Computed values

formula & symmetry & case & functional & remark & result & experiment \\
\hline
ordered Ba0.75Sr0.25 & No. 225 & - & WC & - & formation enthalpy -0.01 eV per atom & - \\
monoclinic HfO2 & P21/c & +1% biaxial strain in the (010) plane & HSE06+BSE & - & refractive index at 589 nm including excitonic effects 2.220 & HfO2 (monoclinic, P21/c): refractive index = 1.88 (film, at 630 nm, sputtered 120 min, 410 nm thick, spectrophotometry) \\
4H-Cu & P63/mmc & - & PBEsol & doubtful & Fermi-surface average of vF 9.657 10⁵ m/s & - \\
Mg4AlGa3As4O4 & No. 1 & - & r2SCAN & - & orientationally averaged electronic relative permittivity εr,∞ 7.061; long-wavelength index of refraction (isotropic average) 2.657 & - \\
intermetallic WMoNiAl & No. 216 & - & r2SCAN & doubtful: a missing or small moment may come from starting with too little spin, or none & formation enthalpy -0.02 eV per atom & - \\
magnesium copper zinc oxide (MgCuZn2O4) & No. 25 & - & LDA & - & magnetic moment per atom 0.12 μB per atom & - \\
intermetallic MgCaAuAg & No. 216 & - & HISS & without LO-TO splitting & highest-frequency Γ mode without LO–TO splitting 221 cm⁻¹ & - \\
In4NAs2Bi & No. 160 & constrained to the In4NAs2Sb lattice & r2SCAN & - & mean nearest-neighbour (NN) spacing 2.479 Å; ⟨dNN⟩ (Bi site, 4-fold coordination) 2.827 Å & - \\